Computed values

1. bare Si0.5Ge0.5(100), with buckled dimers (p(2×2)), surface Ge atom (bonded to 3 Si, and to Zn of the adsorbate; 0.1 Å below the adsorbate-free surface's top heavy atom) beside intact adsorbed ZnEt2, coverage 0.82 per nm²: r2SCAN ΔSCF on r2SCAN+rVV10 geometries (remark: its lab check passed, but had no case like this; one random arrangement of the alloy; a 3p hole stands in for the 3d one; at best metastable, as a reacted form is lower) core-level Ge 3d5/2 binding energy (from the vacuum level of the adsorbate-free surface, calibrated to one measured line) 33.35 eV, core-level Ge 3d5/2 binding-energy shift (relative to the substrate's own line) -0.57 eV, initial-state part of the Ge 3d5/2 shift (relative to the substrate's own line) -0.57 eV, final-state (screening) part of the Ge 3d5/2 shift (relative to the substrate's own line) 0.00 eV
2. p(2×2) asymmetric-dimer reconstruction of clean Ge(100), surface Ge atom (bonded to 3 Ge, and to C of the adsorbate; 0.5 Å below the adsorbate-free surface's top heavy atom; one of 2 alike) beside intact adsorbed C2H4, adsorbed at a surface density of 0.78 × 10¹⁴ per cm²: HSE06 ΔSCF on r2SCAN+rVV10 geometries (remark: a 3p hole stands in for the 3d one) core-level Ge 3d5/2 binding energy (from the vacuum level of the adsorbate-free surface, calibrated to one measured line) 33.50 eV, core-level Ge 3d5/2 binding-energy shift (relative to the substrate's own line) -0.32 eV